near-interface O vacancy in HfO$_{2}$/SiO$_{2}$/strained Si$_{0.5}$Ge$_{0.5}$(001) (in-plane lattice constant of Si), 0.3 Å into the Si0.5Ge0.5 from interface 1, the upper (001) face of Si0.5Ge0.5 against SiO2, total charge 0, reaction: Si-Si + HF → Si-F + H-Si | r²SCAN+rVV10 + transition-state theory with a kT/h prefactor (remark: one path at one site in one model; an end point may not be fully relaxed; more than one step, with one saddle converged; not checked against measurements) | log10(k$_{rev}$/s⁻¹) with zero-point energy correction at 125 °C -8.3 | log10(k$_{rev}$/s⁻¹) with zero-point energy correction at 400 °C 0.6
In2O3 (Ia-3) with Y on 1.56% of the In sites (4.8×10²⁰ cm⁻³), periodic array of neutral dopants, site beside 6 O, at the undoped r2SCAN lattice, site symmetry 2, no spin-orbit coupling | r²SCAN (remark: not checked against measurements; another form is close in energy, and other methods may prefer it) | dopant-induced VB edge shift (host-core reference) -0.007 eV | retained spectral weight at the valence band maximum (VBM) 99 % | yttrium character of the valence band edge 0.1 % | doping-induced conduction band edge shift (aligned at the host cores) 0.049 eV | unfolded weight at the conduction band edge E$_{c}$ 98 % | Y-projected weight of the conduction-band edge 0.3 %
clean C54-TiSi$_{2}$(001) slab, N atom (bonded to C and W) of intact adsorbed W(NtBu)2(NMe2)2, θ = 0.64 nm⁻² | PBEsol ΔSCF on r²SCAN+rVV10 geometries (remark: its lab check passed, but had no case like this; the thin slab distorts; the surface is metastable, as it has a lower form; partly dissociated, with a bond stretched by over 18%; a bond of the surface opens) | N 1s core-level binding energy (CLBE, Fermi-level reference, aligned to one measured peak) 396.84 eV
amorphous indium gallium zinc oxide with an atomic ratio of In:Ga:Zn = 1:4:1, O atom (bonded to 1 In, 2 Ga and 1 Zn; 3.85 Å from the defect) at interstitial H (charge +1; as a hydroxyl; nearest metals Ga at 2.4 Å, Ga at 2.4 Å, Ga at 2.7 Å, In at 3.1 Å and Ga at 3.1 Å) | LAK on r²SCAN geometries (remark: such values missed their lab check; a learned potential made the glass) | oxygen-17 quadrupolar coupling C_Q 1.84 MHz
gas-phase dissociation CrO2(NEtMe)2⁺ → CrO2(NEtMe) + NEtMe⁺ (rearranged) | ωB97M-V//ωB97X-D3(BJ) (remark: not checked against measurements; the double hybrid and the other functionals disagree; spin-contaminated) | reaction energy for dissociation at 0 K -0.03 eV
polar o-phase (Pca21) Hf$_{0.5}$Zr$_{0.5}$O$_{2}$ (010) film with 6 layers of metal ions and vacuum on both sides, polar axis c, Hf and Zr in alternate planes, 2×1 cell, bare, doped with 2 N for O and 1 O vacancy per 53 Å² cell, dopants in the outermost cation layer | LDA on r²SCAN+rVV10 geometries (remark: the same calculation in r2SCAN+rVV10 missed its lab check; the doped film is only metastable with the dopants in the middle; includes a rearrangement of a face with the dopants in the middle) | dopant segregation energy with respect to the film centre (negative if favourable) -0.150 eV per N
the reaction RhCp(CO)2* → RhCp(CO)* + CO* on Rh(211) precovered with 7.9 O per nm², 1.78 nm² cell | RPBE//rev-vdW-DF2 (remark: the layer rearranges into a higher form than its reference, and a lower one may exist; an adsorbate's ring lies on the surface, and has nearly left its metal; the barrier may be too high, as the path starts above the reactants' lowest state; the reactant is unbound in this method, so this means little) | barrier height from the adsorbed reactant to the transition state 0.64 eV
CH$_{3}$CC(ads) → CH$_{2}$CC(ads) + H(ads) on Si-terminated Mo$_{5}$Si$_{3}$(110) | rev-vdW-DF2 (remark: this method missed its lab check; the barrier may be too low, as DFT didn't follow the whole path) | barrier height from the adsorbed reactant to the transition state 1.41 eV
a single Al adatom on Mo(110) under 1.5% of biaxial tension | PBEsol (remark: not checked against measurements) | lowest-barrier direction's hop activation energy 0.467 eV
SiHCl$_{3}$* → SiCl$_{3}$* + H* over Si-terminated CoSi$_{2}$(111) in the presence of 1.8 PF$_{3}$ per nm², A = 1.12 nm² | r²SCAN+rVV10//rev-vdW-DF2 (remark: the same calculation in rev-vdW-DF2 missed its lab check on clean surfaces' barriers; DFT didn't follow the whole path) | barrier height from the adsorbed reactant to the transition state 0.49 eV | apparent activation barrier, referenced to the gas-phase reactant 0.00 eV | transition-state energy relative to that on the clean surface, both referenced to the gas phase -0.14 eV
bare Pd(111) surface, ordered monolayer of the amine C6H7N (R-NH2 → RNH2*, R = phenyl) | rev-vdW-DF2 (remark: not checked against measurements; r2SCAN+rVV10's magnetism here may be an artefact; a small difference, which magnifies errors; at one density or more, not every molecule is bonded to the surface) | incremental reaction energy per added molecule (3.81 → 4.36 nm⁻², negative if exothermic) -0.5 eV
wurtzite gallium nitride, complex formed by calcium on the gallium site and interstitial hydrogen, charge +1, spin 1/2, about C1 symmetry, nucleus: Ga with 4 N at 1.91 to 1.98 Å, 1.98 Å from the atom with the most spin | PBEsol on HSE06 geometries (remark: the isotropic part lacks core polarization) | ⁶⁹Ga isotropic hyperfine coupling -46.9 MHz | anisotropic part (A∥ − a$_{iso}$)/2 of the ⁶⁹Ga hyperfine interaction 1.66 MHz
wurtzite aluminum nitride (P6$_{3}$mc), iron on the aluminum site, charge -1, spin 2, about Cs symmetry, nucleus: Al with 4 N at 1.84 to 1.91 Å, 3.11 Å from the atom with the most spin, mean of 2 alike | HSE06 (remark: the isotropic part lacks core polarization) | smallest-magnitude principal component of A(²⁷Al) 1.16 MHz | principal ²⁷Al hyperfine coupling of second-largest magnitude 1.44 MHz | largest-magnitude principal value of the ²⁷Al hyperfine tensor 3.07 MHz
amorphous indium gallium zinc oxide with an atomic ratio of In:Ga:Zn = 3:2:1, O atom (bonded to 1 In, 2 Ga and 1 Zn; 3.16 Å from the defect) at interstitial H (charge -1; as H on metal; nearest metals In at 1.8 Å, In at 2.2 Å, Zn at 2.8 Å, In at 3.2 Å and Ga at 3.4 Å) | LAK on r²SCAN geometries (remark: such values missed their lab check; a learned potential made the glass; usually not the lowest form at this charge) | oxygen-17 quadrupolar coupling C_Q -3.46 MHz
tantalum disilicide (P6$_{2}$22), O bound to the Ta vacancy, nearest neighbors of O: 3 Si | PBEsol on rescaled r²SCAN geometries (remark: not checked against measurements) | E$_{b}$ of interstitial O to the vacancy (no ZPE, E$_{b}$ > 0 for attraction) 1.79 eV | energy released when the vacancy captures an interstitial O atom (positive if exothermic, with r²SCAN zero-point correction) 1.80 eV
Zr single atom on pristine GaSe monolayer, free-standing | RPBE on r²SCAN+rVV10 geometries (remark: not checked against measurements; the atom pulls one of the sheet's from its place) | through-plane migration barrier across the sheet from the landing site 2.66 eV
aqueous-phase Al–O bond scission by HF + H$_{3}$O⁺ in the Al$_{2}$O$_{3}$ model cluster Al(OH)F(H$_{2}$O)-OAl(OH)$_{2}$(H$_{2}$O), pathway with the new ligand coordinating to the metal first, 3 additional explicit waters, preformed etchant complex at 1 mol/L | r²SCAN-D4/SMD//B3LYP-D4 (remark: this method missed its lab check; the change with temperature is unreliable; the metal has fewer neighbors than in many solids, so may react far more easily than its film; the metal may hold too few waters; ωB97M-V's barriers on metals are below measured ones; forms with a further bridge, which can be much lower, were left out) | log10(k$_{Eyring}$/s⁻¹) per bond at 80 °C with 1 mol/L pre-associated etchant 7.5
anatase TiO$_{2}$ co-doped with 1 Sc and 1 P on Ti sites per 16 formula units, stress-free P1 structure, lowest-energy arrangement identified, parent anatase axes, a ≤ b | r²SCAN+rVV10 (remark: this method missed its lab check; the cell is polar, so this may be a frozen ferroelectric's response) | soft-mode frequency along the a axis 62 cm-1 | ω$_{soft}$ (E ∥ b) 75 cm-1 | c-axis soft-mode frequency 310 cm-1 | ratio of the soft-mode dielectric strength to the ionic permittivity along a 0.32 | soft-mode share of the b-axis lattice permittivity 0.12 | soft-mode fraction of the ionic dielectric constant along c 0.22
zinc-blende AlP (F-43m), Ir on Al's site | DD-RSH-CAM | PL FWHM (300 K, electron capture, initial charge +1) 0.29 eV
GaN:Zr (P63mc, [Zr] = 2.7×10²¹ cm⁻³, 6.25% of Ga sites), neutral dopants in a periodic supercell, undoped r2SCAN lattice parameters, without SOC | LAK on r²SCAN geometries (remark: not checked against measurements; dopant states pin the Fermi level, so the carrier count is an estimate) | dopant-induced VB edge shift (host-core reference) -0.123 eV | retained spectral weight at the valence band maximum (VBM) 84 % | zirconium character of the valence band edge 0.3 % | valence-band-edge spin splitting ΔE$_{v}$ (minority − majority) 0.002 eV | doping-induced conduction band edge shift (aligned at the host cores) -0.017 eV | unfolded weight at the conduction band edge E$_{c}$ 95 %
Pd2Al3 (P-3m1), D513 structure, in shear on (10-11) along [-12-10], other stresses relaxed | r²SCAN (remark: the indices depend on the axes' setting, which may be turned 180° about c from the usual one; past the first instability in r2SCAN) | minimum acoustic wave modulus ρv_min² (24.5% shear strain) -12.9 GPa
tetragonal (P42/nmc) HfO$_{2}$ co-doped with 12.5 at.% Al and 6.25 at.% W (cation basis), fully relaxed, single Hf$_{26}$Al$_{4}$W$_{2}$O$_{64}$ SQS | r²SCAN+rVV10 (remark: the tetragonal cell is distorted, and is tetragonal only on average) | density (ρ) 9.755 g cm⁻³ | effective polar phonon wavenumber 251 cm-1
a-InGaO (In:Ga = 1:2), In atom (neighbours O at 2.13, 2.13, 2.14, 2.20, 2.21 and 2.31 Å; nearest metal Ga at 3.00 Å; 5.85 Å from the defect) at an O vacancy holding one H (charge 0; as H on metal; the missing O was bonded to 1 In and 2 Ga; nearest metals Ga at 1.8 Å, Ga at 1.9 Å, In at 2.5 Å, In at 3.3 Å and Ga at 3.4 Å) | LAK on r²SCAN geometries (remark: not checked against measurements; a learned potential made the glass; the isotropic part lacks core polarization; this form is never the stable one in HSE06) | isotropic part of the ¹¹⁵In hyperfine tensor 55.6 MHz | principal ¹¹⁵In hyperfine coupling constant of least magnitude 52.4 MHz | principal hyperfine parameter A$_{ii}$ of ¹¹⁵In (second largest in magnitude) 52.9 MHz | largest-magnitude eigenvalue of the In-115 hyperfine matrix 61.3 MHz
monoclinic hafnium oxide (P2$_{1}$/c), complex formed by sulfur on the oxygen site and silicon on the hafnium site, charge -1, spin 1/2, on the O site with 4 Hf at a mean 2.20 Å, about C1 symmetry, nucleus: Hf with 6 O at 2.03 to 2.21 Å and 1 S at 2.50 Å, 4.33 Å from the atom with the most spin | HSE06 (remark: this charge is never the stable one) | N↑ − N↓ in the atom's Voronoi cell 0.056 electrons | integrated s spin density inside the atomic PAW sphere 0.001 electrons | p-orbital spin population in the atom's PAW sphere 0.003 electrons | d-orbital spin population in the atom's PAW sphere 0.036 electrons
InN(000$\bar{1}$) surface with hydrogen adatoms, reaction Ga(C2H5)3(g) + H* → Ga(C2H5)2* + C2H6(g) (exchange with a surface group; the molecule's C atom bonds to the surface group's H atom, and the rest of the molecule stays on the surface) at a surface N atom, θ_H = 0.75 ML, cell area 1.30 nm² | r²SCAN+rVV10 | R(C-H) in the transition-state geometry, new bond 1.34 angstrom | d(Ga–C) at the TS (bond cleaved) 2.43 angstrom | d(N–H) at the TS (bond cleaved) 1.41 angstrom | lower bound on the imaginary frequency of the transition state 1290 cm-1
an O vacancy near the interface of amorphous ZrO2 on amorphous Al2O3, 1.9 Å into the amorphous Al2O3 from interface 1 | r²SCAN (remark: one site in one model; shallow levels aren't counted; includes a wider rearrangement of the stack; a lower structure may be missing) | stable defect charge at E$_{F}$ − E$_{V}$ = 0, with E$_{V}$ that of a-ZrO$_{2}$ 2 e | most stable charge state when E$_{F}$ lies at the CBM of a-ZrO$_{2}$ 0.00 e
Ti_Zn-doped Zn$_{2}$SnO$_{4}$ (P$_{4122}$) at 6.25% site fraction, 1.5×10²¹ Ti/cm³, periodically repeated neutral dopants, site with 6 O neighbors and point symmetry 2, r2SCAN lattice constants of the pristine host, no SOC | LAK on r²SCAN geometries (remark: not checked against measurements; one dopant per cell can't show mixed charge states) | free-electron count per dopant 1
YAl3N4 (Cm), Au on Y's site, an ordered alloy | DD-RSH-CAM | 0–0 transition energy for electron capture starting from charge state 0 2.20 eV | reorganisation energy λ for electron capture by a centre of charge 0 0.63 eV | mean phonon energy E$_{ph}$ for capture of an electron by the 0 charge state 63 meV | classical activation energy for non-radiative electron capture by a centre of charge 0 0.98 eV | free-to-bound emission peak (radiative electron capture, initial q = 0) 1.57 eV | PL FWHM (300 K, electron capture, initial charge 0) 0.51 eV
paraguanajuatite (bismuth selenide), interstitial arsenic | r²SCAN+rVV10 | nearest-neighbour distance d$_{NN}$ of As (neighbour: Se), charge +3 2.69 angstrom | nearest-neighbour distance d$_{NN}$ of As (neighbour: Se), charge -1 2.34 angstrom
titanium dioxide (I4$_{1}$/amd), anatase, tension in the [110] direction, remaining stresses allowed to relax | PBEsol (remark: not checked against measurements; in r2SCAN an instability sets in before the peak) | engineering strain corresponding to the ideal tensile strength 42.5 %
reaction Cu(P(CH3)3)(Cp)* → Cu(Cp)* + P(CH3)3* on Al-terminated θ-CuAl2(001) precovered with 3.3 (Cp) per nm², A = 1.83 nm² | optB88-vdW//rev-vdW-DF2 (remark: the same calculation in rev-vdW-DF2 missed its lab check on clean surfaces' barriers; the barrier may be far too high, as the path may not begin at the reactant's lowest pose; the layer rearranges into a higher form than its reference, and a lower one may exist; the search may have missed a lower arrangement of the layer; it binds differently on the clean surface) | transition-state energy relative to that on the clean surface, both referenced to the gas phase 1.72 eV
the gas-phase protolysis Pt(NH2)F5 + NH3 → Pt(NH2)2F4 + HF | ωB97X-D3(BJ) (remark: spin-contaminated; a species has a lower, rearranged form) | change in entropy from reactants to products at 298 K and 1 bar -12.2 J/(mol K) | vibrational zero-point term in Δ$_{r}$H -5.5 kJ/mol